DFT results

With PW91, we obtain for the alpha-vanadium pentoxide (010) surface [#59] (17.5 Å film) (remark: doubtful: it includes the strain energy of another functional's geometry) an E_surf of 0.6 J m-2.

With PBE, we obtain for the hexagonal Al5W (10-10) surface [#182] (4.2 Å film) (remark: doubtful: it includes the strain energy of another functional's geometry) an E_surf of 1.9 J m-2.

With LDA, we obtain for the monoclinic PdPtF8 (100) surface [#5] (10.1 Å film) (remark: doubtful: it includes the strain energy of another functional's geometry) an E_surf of 0.7 J m-2.

With PBEsol, we obtain for a (110)-oriented surface of tetragonal CuAlTe2 (copper aluminum ditelluride) [#122] (8.6 Å film) (remark: doubtful: it includes the strain energy of another functional's geometry) an E_surf of 0.4 J m-2.

Calculations on the orthorhombic Ru2WZr3Si3 (010) surface [#38] (17.8 Å film) with PBE yield an E_surf of 2.5 J m-2.

With PBE, we obtain for the rhombohedral NbHfCN (11-20) surface [#160] (6.4 Å film) an E_surf of 2.9 J m-2.

With PBEsol, we obtain for the (001) surface of rock-salt HfN [Fm-3m] (11.3 Å film) (remark: doubtful: it includes the strain energy of another functional's geometry) an E_surf of 1.7 J m-2.

With SevenNet-0 (machine-learned potential), we obtain for the trigonal MnNb2 (0001) surface [#164] (11.4 Å film) an E_surf of 2.2 J m-2.

With PBE, we obtain for a (100)-oriented surface of monoclinic CdSnO3 (cadmium metastannate) [#12] (11.6 Å film) an E_surf of 0.7 J m-2.

With PET-MAD-S 1.6 (machine-learned potential), we obtain for the (010) surface of Ag2CuSn [P21/m] (6.9 Å film) an E_surf of 0.8 J m-2.

With PBE, we obtain for the orthorhombic MoTi3N2 (010) surface [#44] (4.2 Å film) an E_surf of 1.8 J m-2.

With r2SCAN+rVV10, we obtain for a (110)-oriented surface of cubic BN (boron nitride) [#216] (3.8 Å film) (remark: doubtful: it includes the strain energy of another functional's geometry) an E_surf of 3.5 J m-2.

Calculations on the orthorhombic BiAu3 (100) surface [#59] (7.0 Å film) with PET-OMat-S (machine-learned potential) yield an E_surf of 0.7 J m-2.

Calculations on the orthorhombic GaAu (001) surface [#62] (12.9 Å film) with MACE-MPA-0 (machine-learned potential) yield an E_surf of 0.6 J m-2.

With PET-MAD-S 1.6 (machine-learned potential), we obtain for the (11-20) surface of GaAlNAs [P3m1] (5.4 Å film) an E_surf of 0.5 J m-2.

Calculations on the (110) surface of TaNbC2 [P4/mmm] (4.4 Å film) with LDA yield an E_surf of 2.1 J m-2.

Calculations on the tetragonal Sr4As2O (100) surface [#139] (4.9 Å film) with r2SCAN (remark: doubtful: it includes the strain energy of another functional's geometry) yield an E_surf of 0.6 J m-2.

With PET-MAD-S 1.6 (machine-learned potential), we obtain for the monoclinic Ga6WTi (010) surface [#12] (9.5 Å film) an E_surf of 1.5 J m-2.

With PBE, we obtain for a (11-20)-oriented surface of hexagonal MnSb (manganese antimonide) [#194] (4.0 Å film) (remark: doubtful: it includes the strain energy of another functional's geometry) an E_surf of 0.8 J m-2.

With PBEsol, we obtain for the rhombohedral B2NP (11-20) surface [#160] (7.2 Å film) an E_surf of 0.7 J m-2.

With PET-OMat-S (machine-learned potential), we obtain for the trigonal NiPdGe (11-20) surface [#156] (4.1 Å film) an E_surf of 1.1 J m-2.

Calculations on a (001)-oriented surface of Ni (nickel) (3.5 Å film) with PBE yield an E_surf of 2.2 J m-2. Experiment gives Ni (Fm-3m) a mean surface energy of 1.81 J/m² (solid at melting point).

With LDA, we obtain for a (010)-oriented surface of orthorhombic InSe (indium monoselenide) [#58] (11.1 Å film) (remark: doubtful: it includes the strain energy of another functional's geometry) an E_surf of 0.7 J m-2.

With MACE-MPA-0 (machine-learned potential), we obtain for a (001)-oriented surface of Mo (molybdenum) (7.9 Å film) an E_surf of 3.2 J m-2. Experimentally, Mo (Im-3m) has a mean surface energy of 1.96 J/m² (solid-vapor, at the melting point).

With revPBE, we obtain for the FeB-type hafnium monosilicide (001) surface (10.5 Å film) (remark: doubtful: it includes the strain energy of another functional's geometry) an E_surf of 2.2 J m-2.

With optB88-vdW, we obtain for the hexagonal InAlO3 (10-10) surface [#194] (11.3 Å film) (remark: doubtful: it includes the strain energy of another functional's geometry) an E_surf of 1.2 J m-2.

With PET-OMat-S (machine-learned potential), we obtain for the tetragonal AgInTe2 (100) surface [#113] (11.0 Å film) an E_surf of 0.1 J m-2.

With PET-OMAD-S (machine-learned potential), we obtain for a (0001)-oriented surface of Ru (ruthenium) (4.3 Å film) an E_surf of 2.6 J m-2.

Calculations on the tetragonal WTa2 (110) surface [#123] (4.6 Å film) with MACE-MPA-0 (machine-learned potential) yield an E_surf of 2.6 J m-2.

With PET-OMat-S (machine-learned potential), we obtain for the tetragonal Bi2ZnO6 (001) surface [#136] (19.9 Å film) an E_surf of 1.5 J m-2.

With PBE, we obtain for the (001) surface of OsSbSe [P21/c] (8.8 Å film) (remark: doubtful: it includes the strain energy of another functional's geometry) an E_surf of 1.2 J m-2.

Calculations on the tetragonal cesium superoxide (100) surface [#139] (8.9 Å film) with SevenNet-0 (machine-learned potential) yield an E_surf of 0.2 J m-2.